DFT results

bare tungsten(110), reaction MoCl5 → MoCl4* + Cl* at a full inhibitor layer of trimethoxy(phenyl)silane (bound by SiPh(OMe)3 → SiC9H13O3* + ½ H2; 1.3 per nm²), less one molecule per cell,, 1.48 nm² supercell; r2SCAN+rVV10 (remark: not checked against measurements; an unconfirmed saddle); saddle-point energy relative to the isolated reactants -6.76 eV; surface reaction barrier starting from the adsorbed state 0.14 eV; ETS(inhibited) − ETS(uninhibited), each at its best site 0.00 eV